Computed values

With HSE06 + one-dimensional multiphonon theory, we obtain for Re on Si's site in beta-Si3N4 (P63/m) (net spin 1 μB at charge +2 and 2 μB at charge +1) (remark: other routes probably dominate; such values missed their lab check badly, and real capture can be far faster) a direct MPE hole capture cross section at 300 K (initial charge +1) of 5.7e-21 cm², a direct MPE hole capture cross section at 150 K (initial charge +1) of 4.6e-22 cm², a direct MPE hole capture cross section at 450 K (initial charge +1) of 1.7e-20 cm², a direct multiphonon hole capture coefficient at 300 K for the defect in charge state +1 of 6.6e-14 cm³/s and an E_a of the hole-capture cross-section σ_p(T) around 300 K (initial charge state q = +1) of 0.08 eV.

Calculations on the H-Li pair (H_{i}–Li_{Ga}) in wurtzite GaN (net spin 2 μB at charge +1 and 1 μB at charge 0) with HSE06 + one-dimensional multiphonon theory (remark: the carrier changes its orbital on the way; from an extrapolated curve; such values missed their lab check badly, and real capture can be far faster) yield a direct MPE hole capture cross section at 300 K (initial charge 0) of 4.7e-16 cm², a direct MPE hole capture cross section at 150 K (initial charge 0) of 1.2e-16 cm², a direct MPE hole capture cross section at 450 K (initial charge 0) of 8.8e-16 cm², a direct multiphonon hole capture coefficient at 300 K for the defect in charge state 0 of 4.7e-09 cm³/s and an E_a of the hole-capture cross-section σ_p(T) around 300 K (initial charge state q = 0) of 0.05 eV.

With HISS + one-dimensional multiphonon theory with HSE06 coupling, we obtain for an Ag-for-Ti substitution (AgTi) in rutile (TiO2) (net spin 0 μB at charge +1 and 1 μB at charge 0) (remark: the same atoms are lower as another defect; depends on the cell's size; from an extrapolated curve; other routes probably dominate; such values missed their lab check badly, and real capture can be far faster) a σ_n (direct multiphonon, 300 K, q = +1) of 1.2e-24 cm².

Calculations on a Si-for-N substitution (SiN) in 2H-AlN (net spin 2 μB at charge +1 and 1 μB at charge 0) with HSE06 + one-dimensional multiphonon theory (remark: the carrier changes its orbital on the way; from an extrapolated curve; other routes probably dominate; depends on where the coupling is taken; such values missed their lab check badly, and real capture can be far faster) yield a direct MPE hole capture cross section at 300 K (initial charge 0) of 3.5e-22 cm², a direct MPE hole capture cross section at 150 K (initial charge 0) of 1.5e-22 cm², a direct MPE hole capture cross section at 450 K (initial charge 0) of 1.3e-21 cm², a direct multiphonon hole capture coefficient at 300 K for the defect in charge state 0 of 3.2e-15 cm³/s and an E_a of the hole-capture cross-section σ_p(T) around 300 K (initial charge state q = 0) of 0.06 eV.

With r2SCAN + one-dimensional multiphonon theory with HSE06 coupling, we obtain for the Te-Au pair (TeSi–AuSi) in c-Si (net spin 2 μB at charge +1 and 1 μB at charge 0) (remark: the spin is unsure; the carrier changes its orbital on the way; a real capture probably passes through an excited state; from an extrapolated curve; such values missed their lab check badly, and real capture can be far faster) a direct MPE hole capture cross section at 300 K (initial charge 0) of 6.7e-15 cm².

With HISS + one-dimensional multiphonon theory with HSE06 coupling, we obtain for a Ga-for-Hf substitution (GaHf) in HfZrO4 (Pc) (net spin 1 μB at charge -2 and 0 μB at charge -3) (remark: one charge is never the lowest (negative U); the same atoms are lower as another defect; such values missed their lab check badly, and real capture can be far faster) a σ_n (direct multiphonon, 300 K, q = -2) of 4.4e-20 cm².

With DD-r2SCAN + one-dimensional multiphonon theory with HSE06 coupling, we obtain for N on O's site in alpha-quartz SiO2 (P3221) (net spin 2 μB at charge +1 and 1 μB at charge 0) (remark: such values missed their lab check badly, and real capture can be far faster) a direct MPE hole capture cross section at 300 K (initial charge 0) of 1.9e-18 cm².

With r2SCAN + one-dimensional multiphonon theory with HSE06 coupling, we obtain for an In vacancy (VIn) in bixbyite In2O3 (Ia-3) (on the In site with 6 O neighbours at a mean 2.19 Å, net spin 2 μB at charge +1 and 1 μB at charge 0) (remark: the same atoms are lower as another defect; other routes probably dominate; depends on where the coupling is taken; such values missed their lab check badly, and real capture can be far faster) a σ_n (direct multiphonon, 300 K, q = +1) of 1.2e-18 cm².

With HSE06 + one-dimensional multiphonon theory, we obtain for a Hf vacancy (VHf) in monoclinic HfO2 (P21/c) (net spin 0 μB at charge 0 and 1 μB at charge -1) (remark: a lower electronic state was found; the carrier changes its orbital on the way; one vibration describes it poorly; from an extrapolated curve; such values missed their lab check badly, and real capture can be far faster) a σ_n (direct multiphonon, 300 K, q = 0) of 1.3e-17 cm², a σ_n (direct multiphonon, 150 K, q = 0) of 1.6e-17 cm², a σ_n (direct multiphonon, 450 K, q = 0) of 1.2e-17 cm², a nonradiative electron capture coefficient at 300 K, direct multiphonon emission, for a center initially in charge state 0 of 1.2e-10 cm³/s and an apparent activation energy for thermally activated electron capture, from σ_n(T) near 300 K, capture at charge 0 of -0.01 eV.

Calculations on interstitial Rh in 4H-SiC (P63mc) (net spin 1 μB at charge 0 and 0 μB at charge -1) with r2SCAN + one-dimensional multiphonon theory with HSE06 coupling (remark: the carrier changes its orbital on the way; from an extrapolated curve; other routes probably dominate; depends on where the coupling is taken; such values missed their lab check badly, and real capture can be far faster) yield a direct MPE hole capture cross section at 300 K (initial charge -1) of 1.4e-15 cm².

With HISS + one-dimensional multiphonon theory with HSE06 coupling, we obtain for a Pd-for-Zn substitution (PdZn) in wurtzite ZnO (net spin 2 μB at charge 0 and 1 μB at charge -1) (remark: other routes probably dominate; such values missed their lab check badly, and real capture can be far faster) a direct MPE hole capture cross section at 300 K (initial charge -1) of 1.2e-24 cm².

Calculations on an O vacancy (VO) in sinoite (Si2N2O) (net spin 1 μB at charge +1 and 0 μB at charge 0) with r2SCAN + one-dimensional multiphonon theory with HSE06 coupling (remark: one charge is never the lowest (negative U); from an extrapolated curve; such values missed their lab check badly, and real capture can be far faster) yield a direct MPE hole capture cross section at 300 K (initial charge 0) of 1.9e-16 cm².